Sn₆Mn₆Hf (space group No. 191), ε_[0001] = +1.5%, uniaxial by r²SCAN (remark: doubtful) → strain energy 1.943 meV atom⁻¹, tension-positive uniaxial stress 2.058 GPa
WNbS3Se (space group P3m1) by PBE+D3(BJ) → volume per atom 18.6 Å³ per atom
BiSbTe₃ (space group No. 11), +0.5% (001) biaxial strain by DFT-LDA → volume per atom 32.5 Å³ per atom
AlIn₃Sb₂As₂ (space group No. 5), -1.6% (100) biaxial strain by r²SCAN → unit-cell parameter a 13.98 Å, b-axis lattice constant 6.136 Å, lattice parameter c 6.128 Å, density ρ 5.355 g cm⁻³, average nearest-neighbor distance ⟨d_NN⟩ 2.583 Å, min. In–1NN distance 2.643 Å
beta-Si₃N₄, initially P63/m by GGA-PBE → total energy with respect to the P31c structure -0.23 meV atom⁻¹
GaAlP₂O₈ (space group No. 5) by DFT-LDA (remark: doubtful: it includes the strain energy of another functional's geometry) → E_form -2.74 eV per atom
Ti₂NbHfO₈ (space group No. 8), -1.6% (100) biaxial strain by GGA-PBEsol → volume per atom 12.7 Å³ per atom
VAlC₂ (space group No. 186) by PET-OMat-S (machine-learned potential) → E_form 0.12 eV per atom